- gas-phase dissociative ionization e⁻ + Ga(allyl)Me → Ga(allyl) + CH3⁺ + 2 e⁻: PBE0-D3(BJ)//ωB97X-D3(BJ) (remark: not checked against measurements) thermodynamic energy threshold E_thr at 0 K 11.18 eV
- process ZnCl(OCH₂CF₃)(g) + e⁻ → Zn(OCH₂CF₃)⁺(g, rearranged) + Cl(g) + 2e⁻: r²SCAN-D4//ωB97X-D3(BJ) (remark: not checked against measurements) thermodynamic energy threshold E_thr at 0 K 12.82 eV